First-principles data

gas-phase insertion pathway from VCl$_{4}$ + SiCl$_{2}$ to V(SiCl$_{3}$)Cl$_{3}$ by ωB97X-D3(BJ) → internuclear separation of the reacting V–Cl bond in the first reactant 2.12 angstrom, V-Cl Mayer BO (reacting bond, reactant 1) 1.20, atomic charge of V in the first reactant from Hirshfeld population analysis 0.34 e